Mo4N3 (Imm2)
functional: DFT (r2SCAN)
interband ε2 (3 eV): 18
interband ε2 (5 eV): 13

Zr4GeN2 (Cmcm)
functional: DFT (r2SCAN)
interband ε2 (0.5 eV): 42
interband ε2 (0.75 eV): 47
interband ε2 (1 eV): 44
interband ε2 (1.25 eV): 33
interband ε2 (1.5 eV): 24
interband ε2 (2 eV): 18

Ta2BAs (P63/mmc)
functional: DFT (r2SCAN)
interband ε2 (3 eV): 14
interband ε2 (5 eV): 15

InCu5Sr (I-4m2)
functional: DFT (r2SCAN)
interband ε2 (3 eV): 9.2
interband ε2 (5 eV): 4.8

ScCoPtAl (F-43m)
functional: DFT (r2SCAN)
interband ε2 (0.5 eV): 40
interband ε2 (0.75 eV): 10
interband ε2 (1 eV): 7.9
interband ε2 (1.25 eV): 20
interband ε2 (1.5 eV): 22
interband ε2 (2 eV): 16

Nb2YbRb2O7 (I4/mmm)
functional: DFT (r2SCAN)
interband ε2 (0.5 eV): 1.1
interband ε2 (0.75 eV): 1.3
interband ε2 (1 eV): 0.90
interband ε2 (1.25 eV): 0.65
interband ε2 (1.5 eV): 0.41
interband ε2 (2 eV): 0.53

Sc5In3 (P63/mcm)
functional: DFT (r2SCAN)
interband ε2 (0.5 eV): 53
interband ε2 (0.75 eV): 38
interband ε2 (1 eV): 34
interband ε2 (1.25 eV): 31
interband ε2 (1.5 eV): 24
interband ε2 (2 eV): 12

BaMgRuGa2 (P4/mmm)
functional: DFT (r2SCAN)
interband ε2 (0.5 eV): 0.85
interband ε2 (0.75 eV): 1.5
interband ε2 (1 eV): 2.0
interband ε2 (1.25 eV): 3.5
interband ε2 (1.5 eV): 6.2
interband ε2 (2 eV): 9.8